[r²SCAN] MgTi4C2N3 (space group Immm, No. 71), dilute Si impurity: heat of solution of silicon on the carbon sublattice = 4.40 eV, enthalpy of solution of Si substituting for C at the solubility limit = 5.58 eV, Si_C defect relaxation volume ΔV_rel = 11.8 Å3